With r²SCAN, we obtain for InAu2AsSe4 (P1) a static dielectric constant of 11. With r²SCAN, we obtain for cubic Tl3NbS4 (I-43m) a static dielectric constant of 19. With r²SCAN, we obtain for Sc2SSeH2 (P-3m1) (remark: doubtful) a static dielectric constant of 22. With r²SCAN, we obtain for orthorhombic Cs2Rb2K3NaS4 (Fmm2) a static dielectric constant of 9. Calculations on monoclinic ZnCd2C3N6 (C2/m) (biaxial ε_∥ = +2%, (010) plane) with PBEsol yield a static dielectric constant of 19. With PBEsol, we obtain for Li4Sr3SnGeN6 (Cm) a static dielectric constant of 25. Calculations on triclinic Ba4Si2SeS7 (P1) with r²SCAN yield a static dielectric constant of 13. With PBEsol, we obtain for Al7P2As5 (R3m) a static dielectric constant of 11. Calculations on rhombohedral K3RbBeP2 (R3m) with r²SCAN yield a static dielectric constant of 8. With r²SCAN, we obtain for tetragonal NaLiCuPS4 (I-4) (biaxial ε_∥ = -0.8%, (001) plane) a static dielectric constant of 8. Calculations on chalcopyrite MgSiP2 (I-42d) (uniaxial strain ∥ [110]: +1%) with r²SCAN yield a static dielectric constant of 10. Calculations on orthorhombic Na2AgCl3 (Immm) with r²SCAN yield a static dielectric constant of 7.